GaN, complex formed by an As-on-N substitution and a Ga vacancy, charge -2, spin 1/2, about Cs symmetry, nucleus: Ga with 4 N at 1.87 to 1.97 Å, 3.38 Å from the atom with the most spin, mean of 2 alike
functional: HSE06 hybrid DFT
quadrupole coupling eQVzz/h of ⁶⁹Ga: -25.4 MHz
field-gradient asymmetry η: 0.06
net spin on the atom (in its Voronoi cell): -0.002 electrons
net s spin on the atom (in its PAW sphere): -0.001 electrons
net p spin on the atom (in its PAW sphere): -0.002 electrons
net d spin on the atom (in its PAW sphere): 0.001 electrons